Calculated properties

When Zr6PdGe2 (P-62m, No. 189) is calculated with r2SCAN meta-GGA, the reflectance at 450 nm is 51 %, the reflectance at 550 nm is 56 %, the reflectance at 633 nm is 56 % and the reflectance at 650 nm is 58 %.

When TiZn2 (Fd-3m) is calculated with r2SCAN meta-GGA, the reflectance at 450 nm is 47 %, the reflectance at 550 nm is 54 %, the reflectance at 633 nm is 58 % and the reflectance at 650 nm is 58 %.

We ran r2SCAN meta-GGA on Y3RuZn (Fmmm, No. 69) and found that its reflectance at 450 nm is 50 %, its reflectance at 550 nm is 52 %, its reflectance at 633 nm is 53 % and its reflectance at 650 nm is 53 %.

We ran r2SCAN meta-GGA on MgAg2Ga2 (R-3m, No. 166) and found that its reflectance at 450 nm is 78 %, its reflectance at 550 nm is 73 %, its reflectance at 633 nm is 69 % and its reflectance at 650 nm is 68 %.

We ran r2SCAN meta-GGA on K2AgPdF6 (Fm-3m, No. 225) and found that its reflectance at 450 nm is 36 %, its reflectance at 550 nm is 31 %, its reflectance at 633 nm is 9 % and its reflectance at 650 nm is 7 %.

When Hf2InN (P6_3/mmc, No. 194) is calculated with r2SCAN meta-GGA, the reflectance at 450 nm is 56 %, the reflectance at 550 nm is 54 %, the reflectance at 633 nm is 50 % and the reflectance at 650 nm is 51 %.

We ran r2SCAN meta-GGA on Mg3Ir4Si (I4/mmm, No. 139) and found that its reflectance at 450 nm is 47 %, its reflectance at 550 nm is 50 %, its reflectance at 633 nm is 44 % and its reflectance at 650 nm is 43 %.

When ScZr5Al2 (Pbam, No. 55) is calculated with r2SCAN meta-GGA, the reflectance at 450 nm is 56 %, the reflectance at 550 nm is 59 %, the reflectance at 633 nm is 59 % and the reflectance at 650 nm is 60 %.

When Sc3CSb (Pm-3m, No. 221) is calculated with r2SCAN meta-GGA, the reflectance at 450 nm is 30 %, the reflectance at 550 nm is 35 %, the reflectance at 633 nm is 36 % and the reflectance at 650 nm is 38 %.

We ran r2SCAN meta-GGA on LaPtGe3 (P2/m, No. 10) and found that its reflectance at 450 nm is 47 %, its reflectance at 550 nm is 50 %, its reflectance at 633 nm is 50 % and its reflectance at 650 nm is 51 %.

When Ni5PtZn2 (Cmmm, No. 65) is calculated with r2SCAN meta-GGA, the reflectance at 450 nm is 60 %, the reflectance at 550 nm is 65 %, the reflectance at 633 nm is 66 % and the reflectance at 650 nm is 66 %.

When CaMgZn (P-62m, No. 189) is calculated with r2SCAN meta-GGA, the reflectance at 450 nm is 72 %, the reflectance at 550 nm is 69 %, the reflectance at 633 nm is 66 % and the reflectance at 650 nm is 67 %.

We ran r2SCAN meta-GGA on MgHfPtCu (F-43m) and found that its reflectance at 450 nm is 39 %, its reflectance at 550 nm is 33 %, its reflectance at 633 nm is 51 % and its reflectance at 650 nm is 55 %.

When La8NiIr3Au4 (R-3m, No. 166) is calculated with r2SCAN meta-GGA, the reflectance at 450 nm is 39 %, the reflectance at 550 nm is 50 %, the reflectance at 633 nm is 68 % and the reflectance at 650 nm is 68 %.

When HfZr2Rh (Cmcm, No. 63) is calculated with r2SCAN meta-GGA, the reflectance at 450 nm is 54 %, the reflectance at 550 nm is 59 %, the reflectance at 633 nm is 61 % and the reflectance at 650 nm is 61 %.

When Sr2Pd4As3P (P-4m2, No. 115) is calculated with r2SCAN meta-GGA, the reflectance at 450 nm is 30 %, the reflectance at 550 nm is 54 %, the reflectance at 633 nm is 63 % and the reflectance at 650 nm is 66 %.

We ran r2SCAN meta-GGA on MoPt2Cu (P4/mmm) and found that its reflectance at 450 nm is 65 %, its reflectance at 550 nm is 59 %, its reflectance at 633 nm is 59 % and its reflectance at 650 nm is 59 %.

We ran r2SCAN meta-GGA on SrNi2Rh (R3m, No. 160) and found that its reflectance at 450 nm is 52 %, its reflectance at 550 nm is 55 %, its reflectance at 633 nm is 57 % and its reflectance at 650 nm is 58 %.

When LaRuGa (Pnma) is calculated with r2SCAN meta-GGA, the reflectance at 450 nm is 52 %, the reflectance at 550 nm is 50 %, the reflectance at 633 nm is 52 % and the reflectance at 650 nm is 53 %.

We ran r2SCAN meta-GGA on SrMg2SnGe (I4mm, No. 107) and found that its reflectance at 450 nm is 48 %, its reflectance at 550 nm is 52 %, its reflectance at 633 nm is 50 % and its reflectance at 650 nm is 50 %.

We ran r2SCAN meta-GGA on SrPdCuP2 (I-4m2, No. 119) and found that its reflectance at 450 nm is 37 %, its reflectance at 550 nm is 41 %, its reflectance at 633 nm is 43 % and its reflectance at 650 nm is 43 %.

When Ba2Pd5Ge4 (Fmmm, No. 69) is calculated with r2SCAN meta-GGA, the reflectance at 450 nm is 39 %, the reflectance at 550 nm is 45 %, the reflectance at 633 nm is 43 % and the reflectance at 650 nm is 44 %.

When KU2Se6 (Immm, No. 71) is calculated with r2SCAN+rVV10, the reflectance at 450 nm is 31 %, the reflectance at 550 nm is 34 %, the reflectance at 633 nm is 35 % and the reflectance at 650 nm is 35 %.

When Be (P63/mmc) is calculated with r2SCAN meta-GGA, the reflectance at 450 nm is 48 %, the reflectance at 550 nm is 48 %, the reflectance at 633 nm is 49 % and the reflectance at 650 nm is 49 %.